Formula	System	Theory	Ead of O using HSE06 [eV]
h-ditungsten trinitride(0001)	slab: large	the study of adsorption in HSE06 (starting from r²SCAN's structures)	-1.145